Formula & System & Theory & Remark & Result \\
\hline
unmodified GaN (101̄0) surface & ordered monolayer of the carboxylic acid C13H23F3O2 (R-COOH → RCOO* + H*, R = 12,12,12-trifluorododecyl, H* on a surface anion), molecular coverage 3.04 nm⁻², 1 per periodic cell & BEEF-vdW on rev-vdW-DF2 geometries & not checked against measurements & per-molecule reaction energy ΔEr (from the uncoated surface and gaseous reactant, ΔEr < 0 favorable) -4.01 eV \\
clean Au(111) & ordered monolayer of the carboxylic acid C13H23F3O2 (R-COOH → RCOO* + ½ H2, R = 12,12,12-trifluorododecyl), molecular coverage 4.58 nm⁻², 1 per periodic cell & r²SCAN+rVV10 on rev-vdW-DF2 geometries & not checked against measurements; without the herringbone reconstruction & per-molecule reaction energy ΔEr (from the uncoated surface and gaseous reactant, ΔEr < 0 favorable) -0.84 eV; work function of the bare surface 5.25 eV \\
clean Mo(110) & ordered monolayer of the thiol C7H8S (R-SH → RS* + ½ H2, R = benzyl), molecular coverage 4.09 nm⁻², 2 per periodic cell & BEEF-vdW on rev-vdW-DF2 geometries & not checked against measurements & per-molecule reaction energy ΔEr (from the uncoated surface and gaseous reactant, ΔEr < 0 favorable) -2.45 eV; work function of the bare surface 4.80 eV \\
clean Cu(100) & ordered monolayer of the thiol C6H5F9S (R-SH → RS* + ½ H2, R = 1H,1H,2H,2H-perfluorohexyl), molecular coverage 3.16 nm⁻², 1 per periodic cell & BEEF-vdW on rev-vdW-DF2 geometries & not checked against measurements; without the metal adatoms that real thiolates bind & per-molecule reaction energy ΔEr (from the uncoated surface and gaseous reactant, ΔEr < 0 favorable) -1.51 eV \\
unpassivated (010) face of β-Ga₂O₃ & ordered monolayer of the thiol C4H10S (R-SH → RS* + H*, R = butyl, H* on a surface anion), molecular coverage 4.37 nm⁻², 3 per periodic cell & BEEF-vdW on rev-vdW-DF2 geometries & not checked against measurements; the uncoated surface has a lower, rebuilt form & per-molecule reaction energy ΔEr (from the uncoated surface and gaseous reactant, ΔEr < 0 favorable) -1.79 eV \\
unmodified RuAl (110) surface & ordered monolayer of the sulfonic acid C4H10O3S (R-SO3H → RSO3* + ½ H2, R = butyl), molecular coverage 3.19 nm⁻², 2 per periodic cell & optB88-vdW on rev-vdW-DF2 geometries & not checked against measurements; r2SCAN+rVV10's magnetism here may be an artefact & per-molecule reaction energy ΔEr (from the uncoated surface and gaseous reactant, ΔEr < 0 favorable) -2.13 eV \\
alpha-phase Al₂O₃ with a clean exposed (11̄02) plane & ordered monolayer of the amine C6H7N (R-NH2 → RNH2*, R = phenyl), molecular coverage 2.74 nm⁻², 2 per periodic cell & BEEF-vdW on rev-vdW-DF2 geometries & not checked against measurements & per-molecule reaction energy ΔEr (from the uncoated surface and gaseous reactant, ΔEr < 0 favorable) -1.51 eV \\
bare hexagonal La2O3(0001) & ordered monolayer of the thiol C12H26S (R-SH → RS* + H*, R = dodecyl, H* on a surface anion), 2.99 molecules per nm², 2 per cell & rev-vdW-DF2 & not checked against measurements; includes a rearrangement of the surface & per-molecule reaction energy ΔEr (from the uncoated surface and gaseous reactant, ΔEr < 0 favorable) -1.92 eV; energy change per unit area on reaction of the gas with the uncoated surface (negative if energy is released) -5.8 eV/nm² \\
pristine (001) facet of monoclinic-phase ZrO₂ & ordered monolayer of the sulfonic acid C6H6O3S (R-SO3H → RSO3* + H*, R = phenyl, H* on a surface anion), molecular coverage 3.73 nm⁻², 1 per periodic cell & rev-vdW-DF2 & not checked against measurements; the surface may rebuild to a lower form; includes a rearrangement of the surface & per-molecule reaction energy ΔEr (from the uncoated surface and gaseous reactant, ΔEr < 0 favorable) -2.76 eV; energy change per unit area on reaction of the gas with the uncoated surface (negative if energy is released) -10.3 eV/nm² \\
unmodified TiC (100) surface & ordered monolayer of the phosphonic acid C12H27O3P (R-PO(OH)2 → RPO3H* + ½ H2, R = dodecyl), molecular coverage 4.29 nm⁻², 2 per periodic cell & r²SCAN+rVV10 on rev-vdW-DF2 geometries & not checked against measurements & per-molecule reaction energy ΔEr (from the uncoated surface and gaseous reactant, ΔEr < 0 favorable) -2.85 eV; work function of the bare surface 4.55 eV \\
clean Ir(111) & ordered monolayer of the alcohol C18H38O (R-OH → RO* + ½ H2, R = octadecyl), molecular coverage 3.93 nm⁻², 1 per periodic cell & r²SCAN+rVV10 on rev-vdW-DF2 geometries & not checked against measurements; a thicker slab probably binds a little more strongly & per-molecule reaction energy ΔEr (from the uncoated surface and gaseous reactant, ΔEr < 0 favorable) -1.65 eV \\
bare WC(0001), ending in W & ordered monolayer of the phosphonic acid C6H7O3P (R-PO(OH)2 → RPO3H* + ½ H2, R = phenyl), molecular coverage 3.42 nm⁻², 1 per periodic cell & BEEF-vdW on rev-vdW-DF2 geometries & not checked against measurements & per-molecule reaction energy ΔEr (from the uncoated surface and gaseous reactant, ΔEr < 0 favorable) -2.40 eV; work function of the bare surface 5.09 eV \\
unmodified TiN (100) surface & ordered monolayer of the phosphonic acid C11H25O4P (R-PO(OH)2 → RPO3H* + ½ H2, R = 11-hydroxyundecyl), molecular coverage 3.2 nm⁻², 2 per periodic cell & r²SCAN+rVV10 on rev-vdW-DF2 geometries & not checked against measurements & per-molecule reaction energy ΔEr (from the uncoated surface and gaseous reactant, ΔEr < 0 favorable) -4.25 eV; work function of the bare surface 2.79 eV \\
bare rutile SnO₂(110) & ordered monolayer of the carboxylic acid C12H25NO2 (R-COOH → RCOO* + H*, R = 11-aminoundecyl, H* on a surface anion), molecular coverage 4.66 nm⁻², 2 per periodic cell & optB88-vdW on rev-vdW-DF2 geometries & not checked against measurements; sensitive to the slab's thickness; not every molecule is bonded to the surface; protons moved, so the layer isn't quite the equation's product & per-molecule reaction energy ΔEr (from the uncoated surface and gaseous reactant, ΔEr < 0 favorable) -3.28 eV \\
bare rutile TiO₂(110) & ordered monolayer of the thiol C12H23F3S (R-SH → RS* + H*, R = 12,12,12-trifluorododecyl, H* on a surface anion), molecular coverage 3.92 nm⁻², 3 per periodic cell & rev-vdW-DF2 & not checked against measurements; sensitive to the slab's thickness; not every molecule is bonded to the surface; protons moved, so the layer isn't quite the equation's product & per-molecule reaction energy ΔEr (from the uncoated surface and gaseous reactant, ΔEr < 0 favorable) -1.63 eV; energy change per unit area on reaction of the gas with the uncoated surface (negative if energy is released) -6.4 eV/nm² \\
clean Pt(111) & ordered monolayer of the phosphonic acid C6H2F5O3P (R-PO(OH)2 → RPO3H* + ½ H2, R = pentafluorophenyl), molecular coverage 3.75 nm⁻², 2 per periodic cell & r²SCAN+rVV10 on rev-vdW-DF2 geometries & not checked against measurements; includes a rearrangement of the surface & per-molecule reaction energy ΔEr (from the uncoated surface and gaseous reactant, ΔEr < 0 favorable) -1.51 eV \\
clean Al(111) & ordered monolayer of the thiol C11H24OS (R-SH → RS* + ½ H2, R = 11-hydroxyundecyl), molecular coverage 4.84 nm⁻², 1 per periodic cell & BEEF-vdW on rev-vdW-DF2 geometries & not checked against measurements; a thicker slab binds a little more weakly & per-molecule reaction energy ΔEr (from the uncoated surface and gaseous reactant, ΔEr < 0 favorable) -1.61 eV \\
bare rutile GeO2(110) & ordered monolayer of the carboxylic acid C5H10O2 (R-COOH → RCOO* + H*, R = butyl, H* on a surface anion), 2.8 molecules per nm², 1 per cell & rev-vdW-DF2 & not checked against measurements; sensitive to the slab's thickness & per-molecule reaction energy ΔEr (from the uncoated surface and gaseous reactant, ΔEr < 0 favorable) -2.37 eV; energy change per unit area on reaction of the gas with the uncoated surface (negative if energy is released) -6.6 eV/nm² \\
bare MgO(100) & ordered monolayer of the carboxylic acid C7H6O2 (R-COOH → RCOO* + H*, R = phenyl, H* on a surface anion), 4.55 molecules per nm², 2 per cell & rev-vdW-DF2 & not checked against measurements & per-molecule reaction energy ΔEr (from the uncoated surface and gaseous reactant, ΔEr < 0 favorable) -1.73 eV; energy change per unit area on reaction of the gas with the uncoated surface (negative if energy is released) -7.9 eV/nm² \\
clean Co(0001) & ordered monolayer of the carboxylic acid C12H25NO2 (R-COOH → RCOO* + ½ H2, R = 11-aminoundecyl), molecular coverage 5.44 nm⁻², 2 per periodic cell & optB88-vdW on rev-vdW-DF2 geometries & not checked against measurements & per-molecule reaction energy ΔEr (from the uncoated surface and gaseous reactant, ΔEr < 0 favorable) -2.50 eV \\
clean Ag(111) & ordered monolayer of the thiol C11H24OS (R-SH → RS* + ½ H2, R = 11-hydroxyundecyl), molecular coverage 5.56 nm⁻², 2 per periodic cell & optB88-vdW on rev-vdW-DF2 geometries & not checked against measurements; without the metal adatoms that real thiolates bind & per-molecule reaction energy ΔEr (from the uncoated surface and gaseous reactant, ΔEr < 0 favorable) -2.04 eV \\
clean θ-TaN(0001) (Ta-terminated) & ordered monolayer of the phosphonic acid C6H7O3P (R-PO(OH)2 → RPO3H* + ½ H2, R = phenyl), molecular coverage 3.84 nm⁻², 2 per periodic cell & BEEF-vdW on rev-vdW-DF2 geometries & not checked against measurements; the uncoated surface has a lower, rebuilt form; not every molecule is bonded to the surface; a ring has leant over, and binds through its carbons; a proton has passed between the heads, so the equation gives their average form & per-molecule reaction energy ΔEr (from the uncoated surface and gaseous reactant, ΔEr < 0 favorable) -3.00 eV \\
tetragonal W₂N of β-Mo₂N type, bare (001) surface & ordered monolayer of the thiol C12H26S (R-SH → RS* + ½ H2, R = dodecyl), molecular coverage 3.64 nm⁻², 2 per periodic cell & r²SCAN+rVV10 on rev-vdW-DF2 geometries & not checked against measurements; the uncoated surface has a lower, rebuilt form & per-molecule reaction energy ΔEr (from the uncoated surface and gaseous reactant, ΔEr < 0 favorable) -3.38 eV \\
bare Pd(111) & ordered monolayer of the amine C6H7N (R-NH2 → RNH2*, R = phenyl), 3.81 molecules per nm², 2 per cell & r²SCAN+rVV10 on rev-vdW-DF2 geometries & not checked against measurements; r2SCAN+rVV10's magnetism here may be an artefact & per-molecule reaction energy ΔEr (from the uncoated surface and gaseous reactant, ΔEr < 0 favorable) -1.36 eV; work function of the bare surface 5.34 eV \\